DFT results

CrF6Li2 [P21/c] by r²SCAN+U shifted to the HSE06 gap => n (λ = 589 nm, E at 48° to a) 1.60, n (E ∥ b, λ = 589 nm) 1.64, refractive index at 589 nm at 21° to the c axis 1.67
K2NpO5Rb [Immm] by r²SCAN shifted to the HSE06 gap+SOC => n (E ∥ a, λ = 589 nm) 1.89, n (E ∥ b, λ = 589 nm) 1.88, real part of the refractive index for E ∥ c at 589 nm 1.89
P2Pb2Se6 [P21/c] by r²SCAN+rVV10 shifted to the HSE06 gap => n (λ = 589 nm, E at 8° to a) 3.39, n (E ∥ b, λ = 589 nm) 3.42, refractive index n for 589 nm light polarised almost normal to the a–b plane 3.49
Ag2Nb4O11 [Cc] by r²SCAN shifted to the HSE06 gap => n (λ = 589 nm, E at 6° to a) 2.36, n (E ∥ b, λ = 589 nm) 2.43, refractive index n for 589 nm light polarised almost normal to the a–b plane 2.51
CaGa2Se4 [I422] by r²SCAN+rVV10 shifted to the HSE06 gap => ordinary index no at 589 nm (E ⊥ c) 2.59, real part of the refractive index for E ∥ c at 589 nm 2.85
BaAl2Ge2O8 [P21/c] by r²SCAN shifted to the HSE06 gap => refractive index at 589 nm at 19° to the c axis 1.62, n (λ = 589 nm, E at 19° to a) 1.63, n (E ∥ b, λ = 589 nm) 1.63
C3H5KN2O5 [Pnnm] by r²SCAN+rVV10 shifted to the HSE06 gap => n (E ∥ a, λ = 589 nm) 1.62, n (E ∥ b, λ = 589 nm) 1.77, real part of the refractive index for E ∥ c at 589 nm 1.44
ordered Ba0.5Sr0.5BiO3 [P21] by r²SCAN shifted to the HSE06 gap => n (λ = 589 nm, E at 17° to a) 4.08, refractive index at 589 nm at 16° to the c axis 4.55, n (E ∥ b, λ = 589 nm) 4.76